Computed values

| Formula | Space group | Case | Functional | Remark | Result |
|---|---|---|---|---|---|
| Y2Cu3Si | Fmmm | neutral Y vacancy (next to 8 Cu and 4 Si), 36-atom cell | r²SCAN+SOC | - | electronic density of states near the Fermi level (within about 0.4 eV) 0.536 states/eV per atom |
| Ti2Rh2Ni2GaAl | P-4m2 | neutral V_Ga, 32-atom host supercell | hybrid DFT (HSE06) | - | electronic density of states near the Fermi level (within about 0.4 eV) 0.566 states/eV per atom |
| Ta2NbIn2S6 | C2 | neutral Ta_In, 33-atom host supercell | DFT-PBEsol | - | electronic density of states near the Fermi level (within about 0.4 eV) 0.374 states/eV per atom |
| Ti2AlN | P63/mmc | Ta_Al, 1-in-8 replacement | rev-vdW-DF2 | - | electronic density of states near the Fermi level (within about 0.4 eV) 0.533 states/eV per atom |
| Zr2NbSi2 | P4/mbm | neutral H_i, 30-atom host supercell | r²SCAN+D3(BJ)-ATM | - | electronic density of states near the Fermi level (within about 0.4 eV) 0.393 states/eV per atom |
| BaCo2S3 | Cmcm | I_S (4-fold site), 1-in-12 replacement | DFT (r2SCAN) | - | electronic density of states near the Fermi level (within about 0.4 eV) 0.464 states/eV per atom; spin polarization near EF -15.82 %; total spin moment per cell 17.06 μ_B; largest local magnetic moment (spin contribution) 2.062 μ_B |
| TiAu4 | I4/m | Al_Au, 4.17% Al doping | DFT (r2SCAN) | doubtful: the average over energy may be far from the value at the Fermi level itself, and can even change the other way | electronic density of states near the Fermi level (within about 0.4 eV) 0.686 states/eV per atom |
| Ni14GaAl | P4/mmm | neutral V_Ni (site 2 of 5), 32-atom host supercell | DFT-PBEsol | - | electronic density of states near the Fermi level (within about 0.4 eV) 1.306 states/eV per atom; spin polarization near EF -39.16 %; total spin moment per cell 11.25 μ_B; largest local magnetic moment (spin contribution) 0.569 μ_B |
| ZrTi2N | Cmmm | neutral V_Ti, 36-atom host supercell | hybrid DFT (HSE06) | - | electronic density of states near the Fermi level (within about 0.4 eV) 0.483 states/eV per atom |
| Zr5Zn2Sn | Fmmm | neutral V_Zr (11-fold site), 32-atom host supercell | HSEsol | - | electronic density of states near the Fermi level (within about 0.4 eV) 0.943 states/eV per atom |
| TiNb4C4 | I4/m | - | OFR2 | - | electronic density of states near the Fermi level (within about 0.4 eV) 0.427 states/eV per atom |
| CoPt4Ni2Cu | P4mm | Pd substituting for Ni (site 2 of 2), 25% Pd | DFT-PBEsol | - | electronic density of states near the Fermi level (within about 0.4 eV) 1.225 states/eV per atom; spin polarization near EF -32.42 %; total spin moment per cell 8.442 μ_B; largest local magnetic moment (spin contribution) 1.954 μ_B |
| Ti6PtIn | Pm-3 | neutral In_Ti, 32-atom host supercell | hybrid DFT (HSE06) | - | electronic density of states near the Fermi level (within about 0.4 eV) 0.645 states/eV per atom |
| Y8CN3 | R-3m | neutral Y_i, 48-atom host supercell | MS2 | - | electronic density of states near the Fermi level (within about 0.4 eV) 0.612 states/eV per atom |
| Mo3ReS7Te | Pm | neutral V_S (site 6 of 7), 24-atom host supercell | r²SCAN+rVV10 | - | electronic density of states near the Fermi level (within about 0.4 eV) 0.338 states/eV per atom; spin polarization near EF 9.06 %; total spin moment per cell 0.906 μ_B; largest local magnetic moment (spin contribution) 0.303 μ_B |
| Zr4CO | P2/m | - | DFT (r2SCAN) | - | electronic density of states near the Fermi level (within about 0.4 eV) 0.721 states/eV per atom; Hill-averaged shear modulus GH 54.42 GPa; Young's modulus (Voigt–Reuss–Hill average) 145.2 GPa; Poisson's ratio νH in the Hill approximation 0.334; longitudinal wave speed cL in a polycrystal 5.791 km s⁻¹; vt (polycrystal) 2.889 km s⁻¹ |
| Ti5Si3N | P63/mcm | - | TM | - | electronic density of states near the Fermi level (within about 0.4 eV) 0.533 states/eV per atom |
| CaPdAs2 | P21/m | neutral He interstitial, 32-atom cell | DFT (r2SCAN) | - | electronic density of states near the Fermi level (within about 0.4 eV) 0.332 states/eV per atom |
| Y2Au4ZnGa3 | C222 | Pd_Au (site 2 of 3), 1-in-12 replacement | HSEsol | - | electronic density of states near the Fermi level (within about 0.4 eV) 0.383 states/eV per atom |
| Hf2Ta2CN3 | P-3m1 | vanadium at the Ta position, 1-in-8 replacement | DFT (r2SCAN) | - | electronic density of states near the Fermi level (within about 0.4 eV) 0.315 states/eV per atom |
| MoSi2-type Ti2Pd | I4/mmm | - | HLE17 | - | electronic density of states near the Fermi level (within about 0.4 eV) 0.995 states/eV per atom |
| Sn4SiGe5 | Cm | neutral Si_Ge (site 3 of 5), 30-atom host supercell | DFT (r2SCAN) | - | electronic density of states near the Fermi level (within about 0.4 eV) 0.059 states/eV per atom |
| Hf2NbAl | P4/mmm | neutral Al_Hf, 32-atom host supercell | r²SCAN+rVV10 | - | electronic density of states near the Fermi level (within about 0.4 eV) 0.817 states/eV per atom |
| Sn5Si3Ge2 | Cm | - | DFT (r2SCAN) | - | electronic density of states near the Fermi level (within about 0.4 eV) 0.064 states/eV per atom; alloy formation enthalpy from the Cm parent compounds SnGe and SnSi 7.691 meV atom⁻¹ |